First-principles data

eta2-CuAl (space group C2/m) | AM05 (remark: doubtful) | density of states N(E) averaged over approximately E$_{F}$ ± 0.4 eV 0.195 states/eV per atom
BiGaSe3 (space group P21/m), (010) surface, 7.8 Å film | r²SCAN (remark: doubtful: the cells may differ in a second way, such as a distortion that only some of them made, so their differences needn't come from the stated change) | VBM depth below vacuum 5.6 eV
ZnCdMgSe$_{3}$ (space group Cm) | r²SCAN | cell parameter a 13.87 Å | b-axis lattice constant 4.169 Å | c-axis length 5.930 Å
(101)-oriented Co$_{4}$LaCaAs$_{4}$ surface (space group P4/mmm), 11.1 Å thick film | PBEsol | average nearest-neighbor distance 2.394 Å | separation of the film's two opposite outermost atomic planes 10.21 Å | minimum atomic pair distance r$_{min}$ 2.189 Å
Ta$_{4}$Pb$_{3}$CdO$_{14}$ (space group R-3m) | PBEsol | formation enthalpy -2.4 eV per atom
BaMg2Au, (001) film, about 13 Å thick (on the ordered crystal's own axes) | r²SCAN | density of states N(E) averaged over approximately E$_{F}$ ± 0.2 eV 0.514 states/eV per atom
Mo$_{2}$S$_{3}$Te (space group C2/m), nanosheet, layer count 3 | rVV10 (remark: doubtful) | electron effective mass 0.68 m₀
MoP$_{2}$ (space group Cmc2$_{1}$), In$_{\mathrm{Mo}}$, 12.5% In substitution | LDA | density of states N(E) averaged over approximately E$_{F}$ ± 0.4 eV 0.268 states/eV per atom
PtCsF$_{6}$, (11-20) slab, around 8 Å in thickness, indices relative to the ordered structure's axes, outermost F exchanged for Br | HSE06 | work function φ 6.7 eV
TaCu (space group P4/nmm), (101) surface, 10.4 Å film | HSE06 | density of states N(E) averaged over approximately E$_{F}$ ± 0.2 eV 0.620 states/eV per atom
Pt$_{3}$TeS$_{3}$Se$_{2}$ (space group P3m1), Sb$_{\mathrm{S}}$ (site 1 of 3), substituted fraction x = 1/12 | r²SCAN+rVV10+SOC | density of states N(E) averaged over approximately E$_{F}$ ± 0.4 eV 0.204 states/eV per atom
(11-20)-oriented Cd$_{2}$KRbAs$_{2}$ surface (space group P-3m1), 9.0 Å thick film | HISS | computed band gap 1.5 eV
(100)-oriented Al$_{5}$Ni$_{2}$Zr surface (space group I4/mmm), 6.0 Å thick film | r²SCAN+SOC | density of states N(E) averaged over approximately E$_{F}$ ± 0.2 eV 0.386 states/eV per atom
MgZrN2, (001) film, about 11 Å thick ({11-20} on the underlying hexagonal axes) | HSE06 | electron affinity (EA) 1.6 eV
(001)-oriented Cu$_{5}$Pt$_{6}$Sb surface (space group Immm), 5.9 Å thick film | r²SCAN+SOC | work function φ 5.1 eV
(110)-oriented Mo$_{2}$Ta surface (space group P4/mmm), 9.0 Å thick film | r²SCAN+SOC | surface energy 3.0 J/m^2
K5Rb3Th2Se8 (space group P1) | r²SCAN | computed band gap 2.1 eV
Pb$_{3}$MoO$_{8}$ (space group Immm) | r²SCAN | density of states N(E) averaged over approximately E$_{F}$ ± 0.4 eV 0.216 states/eV per atom
Sn$_{2}$Ca$_{6}$NS (space group Fm-3m), Sr$_{\mathrm{Ca}}$, substituted fraction x = 1/18 | LDA (remark: doubtful: it includes the strain energy of another functional's geometry) | substitution energy E$_{sub}$ 0.3 eV
PdTi$_{2}$N (space group R-3m), neutral Vac$_{\mathrm{Pd}}$, supercell size: 28 atoms | r²SCAN+SOC (remark: doubtful: the average over energy may be far from the value at the Fermi level itself, and can even change the other way) | density of states N(E) averaged over approximately E$_{F}$ ± 0.4 eV 0.659 states/eV per atom
W7MoN8 (space group P2), neutral W vacancy (site 3 of 4), 32-atom cell, from the pure elements | optPBE-vdW (remark: doubtful: it includes the strain energy of another functional's geometry) | formation energy -2.8 eV
CaCl2-type PtO$_{2}$ | LAK (remark: doubtful: it includes the strain energy of another functional's geometry) | formation enthalpy -0.8 eV per atom [lab value: PtO2 (phase not stated): formation enthalpy = -134 kJ/mol, or -0.464 eV/atom (298 K)]
(10-10)-oriented Ga$_{2}$Ir surface (space group P-62m), 6.1 Å thick film | PBEsol (remark: doubtful) | density of states N(E) averaged over approximately E$_{F}$ ± 0.2 eV 0.591 states/eV per atom
(100)-oriented PtRh$_{2}$ surface (space group I4/mmm), 9.5 Å thick film | HSE06 (remark: doubtful) | density of states N(E) averaged over approximately E$_{F}$ ± 0.2 eV 1.022 states/eV per atom